Calculated properties

At the ωB97M-V//ωB97X-D3(BJ) level, gas-phase Sb(NH₂)⁺ production via e⁻ + Sb(NH₂)₂ → Sb(NH₂)⁺ + NH₂ + 2e⁻ (remark: not checked against measurements) shows a thermochemical reaction threshold ΔE(0 K) of 9.93 eV.
According to DD-r²SCAN, substitutional C on the O site neighboring substitutional Si on the Hf site (C_O–Si_Hf) in monoclinic HZO in Pc (chemically ordered alloy, most stable configuration at every charge state) (remark: the supercell may bias an open shell's anisotropy; not checked against measurements) has a strain derivative of the defect formation energy, dE_f/dε, for biaxial tension in the (001) plane, q = +1, E_F at the VBM of -7 meV/% and a formation energy strain slope, uniaxial tension ∥ [100], q = +1, E_F − E_VBM = 0 of -16 meV/%.
According to HSE06, interstitial hydrogen near the Si₃N₄/Si(001) heterointerface (bonded to 2 Si (charge +1) or 1 Si (charge -1), 8.5 Å into Si from interface 1) (remark: one site in one model; a metastable level; this method missed its lab check; includes rebonding) has a charge transition level above the Si VBM for -1 → 0, at the fixed geometry of the initial charge state of 0.38 eV, an energy gained by relaxing the defect in charge state 0 from the geometry of charge state -1 of 0.38 eV and a configuration coordinate displacement ΔQ for the 0/-1 transition of 5.0 amu^½ Å.
According to HSE06-D3(BJ)//r²SCAN+rVV10, tricarbonyl(trimethylenemethane)ruthenium adsorbed on amorphous HfO2 with 6.7 OH per nm² (1.19 nm² cell) (remark: not checked against measurements; one patch of a glass that a learned potential made) has a non-dissociative adsorption energy (negative if bound) of -1.07 eV.
According to HSE06, an O atom (bonded to 2 Si at 1.68 to 1.69 Å and 1 Hf at 2.81 Å; 0.3 Å into the amorphous HfO2 from the interface) in a stack of HfO₂/Si(001) (remark: one small model of the interface) has a ground-state IAO charge of O of -0.89 e.
At the r²SCAN-D4//ωB97X-D3(BJ) level, the gas-phase dissociative ionization e⁻ + AlH2(NH2) → AlH2⁺ + NH2 + 2 e⁻ (remark: not checked against measurements) shows a thermochemical reaction threshold ΔE(0 K) of 11.70 eV.
At the LC-ωPBE-D3(BJ)/SMD//B3LYP-D4 with no outer waters level, F⁻ coordination to aqueous [CrF₄(H₂O)₂]⁻ that releases H₂O and forms [CrF₅(H₂O)]²⁻ (remark: the same calculation in ωB97M-V/SMD missed its lab check; the method's mean absolute error on like measurements is 8.8 log units) shows a base-10 logarithm of the binding constant K at 25 °C of 9.1.
At the r²SCAN on r²SCAN+rVV10 geometries level, a C atom (in C4H4S; bonded to H and 2 C, and to Ru of the surface) of reacted thiophene (rearranged) on clean (110) surface of RuAl (1.00 nm⁻² coverage) (remark: other products may be lower) shows a net Bader charge of the carbon atom in the ground state of -0.08 e, a final-state partial charge on C from Bader analysis, including the charge of the core hole of -1.22 e and a change in adsorbate Bader electron population from the ground state to the core-hole state (overestimates electron transfer) of 0.92.
According to r²SCAN, β-Ga2O3 (C2/m) with In on 4.17% of the Ga sites (1.6×10²¹ cm⁻³) (periodic array of neutral dopants, site beside 6 O, at the undoped r2SCAN lattice, site symmetry m) (remark: not checked against measurements) has a lattice strain along a if the cell were freed of 0.509 %, a lattice strain along b if the cell were freed of 0.554 %, a lattice strain normal to a and b if the cell were freed of 0.289 %, a (Δa/a)/N_dopant of 2.84 Å3 and a theoretical shift in band-gap energy when only the dopants' lattice strain is included of -0.106 eV.
According to r²SCAN+rVV10, a 5-atom Co cluster on monolayer 1T-HfS2 (remark: this method missed its lab check; reactions weren't searched for, so a lower one may exist) has an energy of the configuration with broken surface bonds relative to the lowest-energy intact one of -0.60 eV.
At the r²SCAN level, the Mo/TaN/Mo via interface, bcc (110) on both sides, with ≈10 Å of melt-quenched TaN (arithmetic mean of 3 small samples, bottom-up order, close-packed directions of the two crystals parallel) (remark: this method missed its lab check; a learned potential made the glass; it has moments that may be an artifact) shows a minimum rigid work of separation over all cuts of 4.95 J/m^2 and a relaxed work of separation at the weakest unrelaxed cut of 3.76 J/m^2.
At the HSE06-D3(BJ)//r²SCAN+rVV10 level, the ligand transfer F* + Sn(acac)2 → acac* + SnF(acac), which hands acac to a top Ga atom (originally bonded to 3 F and 2 O) on fluorinated β-Ga2O3(010), with 11.6 F per nm² (1.37 nm² cell) (remark: not checked against measurements; the surface is metastable, as it has a lower form) shows an energy of reaction between the separated reactants and the separated products of -1.14 eV and a ΔE_r between separated reactants and separated products, surface in its lowest-lying structure found of -1.31 eV.
At the r²SCAN-D4//ωB97X-D3(BJ) level, the Al⁺ + S + 2e⁻ channel of gas-phase AlS electron ionization (remark: not checked against measurements) shows a thermochemical reaction threshold ΔE(0 K) of 10.56 eV.
At the a mean-field microkinetic model on r²SCAN+rVV10//rev-vdW-DF2 (worse than guessing on published processes) level, thermal-mode ALD of MoSi₂, step 1 MoCl₄, step 2 SiH₄, on the Si-terminated tetragonal MoSi₂(112) growth surface (doses: 10 Pa for 2 s then 100 Pa for 10 s, with 5 s purges) (remark: this model missed its lab check; some by-products' volatility is assumed; saturation is unsure, as dense layers rebuild the surface; a dose's limit may be the assumed depth at some temperatures) shows an ALD window lower temperature limit, 50–400 °C scan of 375 °C and an upper bound of the ALD temperature window, 50–400 °C scan of 400 °C.
At the HSE06 level, substitutional B on the Se site (B_Se) in alpha-germanium selenide (remark: this charge state isn't settled) shows a nearest-neighbour B–Se distance, charge state +3 of 1.97 Å, an off-centre displacement of the B atom at charge +3 of 1.55 Å, a nearest-neighbour B–Ge distance, charge state 0 of 2.11 Å, an off-centre displacement of the B atom at charge 0 of 1.12 Å, a nearest-neighbour B–Ge distance, charge state -2 of 2.10 Å and an off-centre displacement of the B atom at charge -2 of 0.31 Å.
According to DD-RSH-CAM, the Ni interstitial (Niᵢ) in monoclinic YAl₃N₄ in Cm (ordered alloy) (remark: a lower state may be missing; less sure for a partly filled d or f shell; this method missed its lab check) has a (1+/2+) thermodynamic transition level above the valence band edge of 2.45 eV, a (1+/2+) thermodynamic transition level below the conduction band edge of 1.82 eV, a (0/1+) thermodynamic transition level above the valence band edge of 3.71 eV and a (0/1+) thermodynamic transition level below the conduction band edge of 0.56 eV.
At the PBE0-D3(BJ)//ωB97X-D3(BJ) level, the gas-phase dissociative ionization e⁻ + Ru(acac)(CO) → Ru(CO) + acac⁺ (rearranged) + 2 e⁻ (acac: acetylacetonato) (remark: not checked against measurements) shows a thermochemical reaction threshold ΔE(0 K) of 12.13 eV.
According to ωB97M-V/SMD//B3LYP-D4, the aqueous cleavage of the Si-O bond of Si(CH3)2-O in the ring Si(CH3)2O(SiH2O)2 (a cluster model of a low-k organosilicate) by F⁻ (explicit solvation by 3 further H2O, 1 mol dm⁻³ etchant, by an associative mechanism) (remark: this method missed its lab check) has an electronic energy of the reactant complex relative to the isolated reactants of -25.8 kJ/mol, a relative electronic energy of TS1 (Si–F bond forming, separated reactants = 0) of -9.5 kJ/mol, an E_elec rel. to isolated reactants (INT, adduct) of -12.3 kJ/mol, an electronic energy change from the isolated reactants to transition state 2 (Si-O bond dissociation) of -8.3 kJ/mol and a relative electronic energy of the product complex (separated reactants set to zero) of -23.2 kJ/mol.
At the rev-vdW-DF2 level, a bilayer of α-In2Se3 (fourfold side up) on α-In2Se3 (fourfold side down) sliding from AbBcA BaCcB to AbBcA CbAaC stacking (under a vertical pressure of 4 GPa, sites lettered from the bottom, anions in capitals) (remark: not checked against measurements; a layer's own planes slip at some shifts, so it may keep its form only by symmetry) shows a lattice constant a (taken from the isolated layer and kept fixed) of 4.057 Å, a change in the electrostatic potential step (top vacuum minus bottom vacuum) of -126.6 mV and a half the magnitude of the change in 2D out-of-plane polarization on switching of 0.560 pC/m.
At the ωB97M-V//ωB97X-D3(BJ) level, the polar dissociation of an isolated ZnCl(NiPr₂) molecule to Zn(NiPr₂)⁺ and Cl⁻ by electron impact (remark: not checked against measurements; a ground state's spin is unsure) shows a thermochemical reaction threshold ΔE(0 K) of 8.09 eV.
According to r²SCAN+rVV10, HfCp(NMe2)3 adsorbed on α-cristobalite SiO2(101) with 2.4 OSiMe3 and 2.4 OH per nm² (non-dissociative adsorption, θ = 0.61 nm⁻²) (remark: not checked against measurements; distant slab atoms move, so it may depend on the cell's size; one of several forms of this termination) has an adsorption energy E_ads (negative = exothermic) of -0.77 eV.
At the LAK ΔSCF on r²SCAN geometries level, an In atom (with a share of the trapped electrons; neighbours O at 2.05, 2.16, 2.20, 2.31 and 2.42 Å; nearest metal Zn at 2.98 Å; 2.14 Å from the defect) at an O vacancy holding one H (charge -1; as H on metal; the missing O was bonded to 1 In, 1 Ga and 2 Zn; nearest metals In at 1.4 Å, In at 2.1 Å, In at 2.1 Å, Zn at 3.0 Å and Ga at 3.4 Å) in a-In–Ga–Zn–O with cation ratio In:Ga:Zn = 4:2:3 (remark: not checked against measurements; a learned potential made the glass; metals trap two of the electrons, and in HSE06 such forms are almost never as stable as charge +1; without the cell's charged background, about 0.2 eV higher per unit of positive charge) shows an In 3d XPS binding energy shift vs. the mean over In atoms in the defect-free film of -0.52 eV.
At the HISS level, oxygen interstitial (O_i) in low-density amorphous InGaZnO₄, density 5.53 g/cc (at a site where it rests at charge 0 as a peroxide ion, with O bonded to Zn at 1.98 Å, In at 2.17 Å, and O bonded to Ga at 1.99 Å, Zn at 2.05 Å, In at 2.57 Å, Fermi level at the conduction band minimum, against ½O2) (remark: a learned potential made the glass; not checked against measurements, and a related check on crystals missed; a single hole may be bound too weakly; one site in one model) shows an E_form, charge state -1 of 0.40 eV.
According to LAK on r²SCAN geometries, a Zn atom (bonded to 4 O; 2.80 Å from the defect) at interstitial H (charge -1; as a hydroxyl; nearest metals Zn at 2.5 Å, In at 2.6 Å, In at 2.7 Å, Zn at 2.8 Å and In at 2.8 Å) in amorphous oxide of In and Zn in the atomic ratio 1:1 (remark: such values missed their lab check; a learned potential made the glass; it may ionize in a larger cell; metals trap two of the electrons, and in HSE06 such forms are almost never as stable as charge +1; includes a lasting rearrangement of the glass) has an electric quadrupole interaction constant C_Q(⁶⁷Zn) of 31.4 MHz.